{"compound": "Al₂NiO₄ spinel", "system": "Co_{Ni}, 25% Co", "method": "AM05", "spin polarisation of the electronic states near the Fermi level [%]": -99.86, "total spin magnetic moment of the cell [Bohr magnetons]": 9, "max. atomic spin moment m_s [Bohr magnetons]": 2.644}
{"compound": "ordered In₀.₅Ga₁.₅NAs", "space_group": "R3m, #160", "method": "GGA-PBEsol", "lattice parameter a [Å]": 3.633, "lattice parameter c [Å]": 37.17, "mass per unit volume [g cm⁻³]": 5.884, "mean nearest-neighbor separation [Å]": 2.173, "min. internuclear distance [Å]": 1.942}
{"compound": "Cd₃S₂Te", "space_group": "Fdd2, #43", "system": "(010) facet, 12.8 Å film", "method": "r²SCAN", "valence band maximum below the vacuum level [eV]": 5.95}
{"compound": "HfVO4", "space_group": "P2/c", "system": "(010) surface, 5.1 Å film", "method": "GGA-PBEsol", "near-Fermi-level density of states (DOS, window half-width ≈ 0.2 eV) [states/eV per atom]": 0.363, "spin polarisation of the electronic states near the Fermi level [%]": 99.96, "max. atomic spin moment m_s [Bohr magnetons]": 0.751}
{"compound": "Sn₃Sc₄", "space_group": "I-43d, #220", "method": "SCAN", "remark": "doubtful: the average over energy may be far from the value at the Fermi level itself, and can even change the other way", "near-Fermi-level density of states (DOS, window half-width ≈ 0.4 eV) [states/eV per atom]": 0.620}
{"compound": "Sr2Pt3AuGa4", "space_group": "C222", "system": "Ge substituting for Ga (site 1 of 3), 1 in 12", "method": "SevenNet-l3i5 (machine-learned potential)", "remark": "doubtful", "ΔE_sub [eV]": 0.16}
{"compound": "Na2MoCl6", "space_group": "P-31m", "method": "GGA-PBEsol", "near-Fermi-level density of states (DOS, window half-width ≈ 0.4 eV) [states/eV per atom]": 0.407, "spin polarisation of the electronic states near the Fermi level [%]": 99.57, "max. atomic spin moment m_s [Bohr magnetons]": 1.577}
{"compound": "VNb₂C₂", "system": "(001) film, about 11 Å thick (on the ordered crystal's own axes), with Cr for the outermost V", "method": "GGA-PBEsol", "net spin moment [Bohr magnetons per atom]": 0.24}
{"compound": "Sn₃Ge₃S₂Te₄", "space_group": "Cm, #8", "system": "Sb_{Te} (next to 5 Ge and 1 Sn), 25% Sb", "method": "GGA-PBEsol", "lattice parameter a [Å]": 22.04, "lattice parameter b [Å]": 4.110, "lattice parameter c [Å]": 7.448, "average distance from the dopant site to its 6 nearest neighbors [Å]": 2.918, "change in average atomic volume [%]": -1.713}
{"compound": "GaAg₂Ca", "space_group": "R-3m, #166", "system": "(10-10) facet, 5.2 Å film", "method": "HISS", "calculated electronic band gap [eV]": 0.00}
{"compound": "CoRhMnTi", "space_group": "F-43m, #216", "system": "(110) facet, 6.3 Å film", "method": "GGA-PBEsol", "vacuum work function [eV]": 4.64}
{"compound": "In4Nb2VPO16", "space_group": "Imm2", "method": "HSE", "V/N [Å3/atom]": 13.9}
{"compound": "OsSi₂", "space_group": "Cmce, #64", "system": "Mn_{Os} (site 2 of 2), 1 in 8", "method": "GGA-PBEsol", "total spin magnetic moment of the cell [Bohr magnetons]": 1, "max. atomic spin moment m_s [Bohr magnetons]": 1.063}
{"compound": "AgAuBaGe₂", "space_group": "I-4m2, #119", "system": "neutral V_{Ge}, 25-atom cell", "method": "r²SCAN", "near-Fermi-level density of states (DOS, window half-width ≈ 0.4 eV) [states/eV per atom]": 0.358}
{"compound": "Ag₄CoSc₅", "space_group": "P4/mmm, #123", "system": "(110) facet, 9.2 Å film", "method": "GGA-PBEsol", "near-Fermi-level density of states (DOS, window half-width ≈ 0.2 eV) [states/eV per atom]": 0.929, "max. atomic spin moment m_s [Bohr magnetons]": 0.000}
{"compound": "Cr₈C₇P", "space_group": "C2, #5", "method": "mBEEF", "remark": "doubtful: it includes the strain energy of another functional's geometry", "E_f [eV per atom]": 0.54}
{"compound": "AlNaP₂S₆", "space_group": "Fdd2, #43", "system": "As_{S} (site 2 of 3), 1 in 24", "method": "HSE", "lattice parameter a [Å]": 8.291, "lattice parameter b [Å]": 11.10, "lattice parameter c [Å]": 20.93, "average distance from the dopant atom to the nearest neighboring atom [Å]": 2.271, "change in average atomic volume [%]": 0.560}
{"compound": "Zn₂AgZr₃", "space_group": "P4/mmm, #123", "system": "Hf_{Zr} (13-fold site), 1 in 12", "method": "WC", "remark": "doubtful: it includes the strain energy of another functional's geometry", "ΔE_sub [eV]": 0.10}
{"compound": "AgCNS", "space_group": "Pnnm, #58", "system": "Cu_{Ag}, 1 in 8", "method": "HSE", "lattice parameter a [Å]": 7.170, "lattice parameter b [Å]": 11.45, "lattice parameter c [Å]": 4.212, "average distance from the dopant atom to the nearest neighboring atom [Å]": 1.935, "change in average atomic volume [%]": -1.938}
{"compound": "Pd₃Ir", "space_group": "I4/mmm, #139", "system": "neutral Ir_{Pd} (site 1 of 2), 32-atom cell", "method": "HSE", "near-Fermi-level density of states (DOS, window half-width ≈ 0.4 eV) [states/eV per atom]": 0.901}
{"compound": "Os2O2Br3Cl", "space_group": "C2", "method": "DFT-LDA", "mixing enthalpy with respect to Immm OsOCl₂ and Immm OsOBr₂ [meV atom⁻¹]": 4.222}
{"compound": "AlCuSTe", "space_group": "Cc, #9", "system": "(010) facet, 4.0 Å film", "method": "GW (G₀W₀@r²SCAN)", "calculated electronic band gap [eV]": 4.10}
{"compound": "Y3NiAlS7", "space_group": "P63", "method": "r²SCAN", "max. atomic spin moment m_s [Bohr magnetons]": 1.359}
{"compound": "RhTi₂Si₂", "space_group": "P4/mbm, #127", "system": "(100) facet, 12.2 Å film", "method": "HSE", "vacuum work function [eV]": 4.11}
{"compound": "Sc6FeZn5", "space_group": "C2/m", "system": "Y substituting for Sc (next to 1 Fe, 6 Sc and 7 Zn), 1 in 12", "method": "vdW-DF3-opt1", "ΔE_sub [eV]": 0.29}
{"compound": "Ga₄PtRh₃Sr₂", "space_group": "P-4m2, #115", "system": "Sn_{Ga} (site 2 of 3), 1 in 16", "method": "r²SCAN+SOC", "remark": "doubtful: it includes the strain energy of another functional's geometry", "ΔE_sub [eV]": 0.31}
{"compound": "ceria (CeO₂)", "space_group": "Fm-3m, #225", "system": "neutral Znᵢ, 24-atom cell", "method": "GGA-PBEsol", "total spin magnetic moment of the cell [Bohr magnetons]": 1.968, "max. atomic spin moment m_s [Bohr magnetons]": 0.334}
{"compound": "AlIn₆As₅Sb₂", "space_group": "P1, #1", "system": "neutral Cuᵢ, 28-atom cell, from the pure elements", "method": "GGA-PBEsol", "remark": "doubtful", "E_form [eV]": 1.40}
{"compound": "MoW₂Ge₃Si₃", "space_group": "I4mm, #107", "method": "PET-OMAD-S (machine-learned potential)", "bulk modulus [GPa]": 194}
{"compound": "AlRh₃", "space_group": "P4/mbm, #127", "system": "Co_{Rh} (12-fold site), 1 in 24", "method": "r²SCAN+rVV10", "near-Fermi-level density of states (DOS, window half-width ≈ 0.4 eV) [states/eV per atom]": 0.769, "spin polarisation of the electronic states near the Fermi level [%]": -1.17, "total spin magnetic moment of the cell [Bohr magnetons]": 2.085, "max. atomic spin moment m_s [Bohr magnetons]": 1.985}
{"compound": "W₂NiCoP₄", "space_group": "P-3m1, #164", "method": "DFT-LDA", "near-Fermi-level density of states (DOS, window half-width ≈ 0.4 eV) [states/eV per atom]": 0.331}
{"compound": "ordered Mg₀.₂Hg₀.₈S₀.₆Se₀.₄", "space_group": "F222, #22", "method": "r²SCAN", "V/N [Å3/atom]": 26.8}